Computed values

TaPtS4 (P2/m, No. 10), external pressure of 0.5 GPa by r2SCAN+D3(BJ) → cell parameter a 5.604 Å, unit-cell parameter b 3.503 Å, lattice constant c 5.992 Å, ρ 7.119 g/cm3, mean nearest-neighbor separation 2.420 Å, min. Pt–1NN distance 2.417 Å
Rh2Al3In3 (Pmc21, No. 26), external pressure of 4 GPa by r2SCAN → atomic volume 17.7 Å^3/atom